DFT results

[r²SCAN] CaGa3 in P63/mmc: 450 nm reflectance = 66 %, 550 nm reflectance = 69 %, 633 nm reflectance = 70 %, 650 nm reflectance = 69 %
[r2SCAN+rVV10] rhombohedral gallium tin bromide (GaSnBr₃) in R3c: effective hole mass parallel to the ab plane = 0.96 mₑ, m_h* along c = 5.4 mₑ
[r2SCAN+rVV10] monoclinic cesium silver hafnium sulfide (CsAgHfS₃) in P2₁/m: formation energy per atom = -1.40 eV per atom
[HSE] triclinic silver gold iridium chloride (Ag₂AuIrCl₈) in P1̄: theoretical VBM–CBM gap = 0.68 eV
[r2SCAN+U] monoclinic calcium scandium uranium oxide (Ca₂ScUO₆) in P2₁/c: spontaneous magnetization = 0.087 T
[r2SCAN+rVV10] orthorhombic CaGeSe₂ in Pmn2₁: electron DOS mass m_de = 1.9 mₑ, conduction-band effective DOS at 300 K = 6.6e+19 per cm³, spacing of the two lowest CBs = 0.00 eV, hole effective mass = 0.41 mₑ, hole DOS mass m_dh = 1.6 mₑ, valence-band effective DOS at 300 K = 5e+19 per cm³
[r²SCAN] orthorhombic La₃Pd₂Ag₉ intermetallic in Immm: 450 nm reflectance = 46 %, 550 nm reflectance = 49 %, 633 nm reflectance = 57 %, 650 nm reflectance = 58 %
[r²SCAN] monoclinic zinc manganese sulfide (Zn₂MnS₃) in Cc: m_h at 8° to [100] = 1.2 mₑ, hole effective mass along [010] = 1.5 mₑ, m_h* (8° from c*) = 4.9 mₑ